Calculated properties

r²SCAN+rVV10 predicts that Pb substituting for In (next to 3 As and 1 P) in In4Ga2PAs5 (C2) (1 in 12) (remark: doubtful) has an energy of substitution of 1.47 eV.

MS1 predicts that tin on the niobium site in KNaLaNbO5 (#129) (1 in 4) (remark: doubtful: it includes the strain energy of another functional's geometry) has an energy of substitution of 7.10 eV.

N12 predicts that sulfur on the oxygen site in silver metaborate (AgBO2) (#122) (1 in 16) (remark: doubtful: it includes the strain energy of another functional's geometry) has an energy of substitution of 2.12 eV.

rev-vdW-DF2 gives As substituting for Ta (site 2 of 2) in 6R-TaS2 (R3m) (1 in 8) an energy of substitution of 4.36 eV.